Computed values

β-Si$_{3}$N$_{4}$ (space group P6$_{3}$/m), Re$_{Si}$ center, charge +2, spin 1/2, about Cs symmetry, nucleus: Re with 4 N at 1.84 to 1.87 Å, part of the defect and with the most spin; HSE (remark: transition-metal guests' couplings missed their lab check; the orbital term is left out, and may be large); axial ¹⁸⁷Re hyperfine coupling b (A∥ = a + 2b) 196 MHz
tetragonal SrTiO$_{3}$ (space group I4/mcm), Re$_{Ti}$ center, charge +2, spin 1/2, about C1 symmetry, nucleus: Re with 6 O at 1.84 to 1.96 Å, part of the defect and with the most spin; DD-PBE0 on HSE06 geometries (remark: transition-metal guests' couplings missed their lab check; some of the distortion may be the host's own; the orbital term is left out, and may be large); axial ¹⁸⁷Re hyperfine coupling b (A∥ = a + 2b) -220 MHz